Calculations on thermal atomic layer deposition of Ru on Ru(0001) using RuF5, NH3 and H2, pulsed in that order (doses: 10 Pa for 2 s then 100 Pa for 10 s then 100 Pa for 10 s, with 5 s purges) with a mean-field microkinetic model on rev-vdW-DF2 (worse than guessing on published processes) (remark: this model missed its lab check; by-products leave only because the model's crowding weakens their binding; self-limited growth) yield a net Ru growth per cycle (200 °C) of 0.33 atoms/nm² and a net Ru growth per cycle (400 °C) of 0.56 atoms/nm².

Calculations on thermal ALD of RuSi on Ru/Si-terminated CsCl-type RuSi(110) from RuF5, then SiH3CH3 (doses: 10 Pa for 2 s then 100 Pa for 10 s, with 5 s purges) with a mean-field microkinetic model on rev-vdW-DF2 (worse than guessing on published processes) (remark: this model missed its lab check; some by-products' volatility is assumed; saturation is unsure, as dense layers rebuild the surface; self-limited growth, off the film's composition, with solid C favoured) yield a net Ru growth per cycle (200 °C) of 3.8 atoms/nm² and a net Si growth per cycle (200 °C) of 0.10 atoms/nm².